Formula & Symmetry & Functional & Remark & ΔH$_{mix}$ relative to Mo$_2$STe$_3$ (Pmn21) and Mo$_2$SSe$_3$ (Pmn21) [meV per atom] \\
\hline
Mo4 S2 Se3 Te3 & #6 & DFT-LDA & doubtful: it includes the strain energy of another functional's geometry & 20.28 \\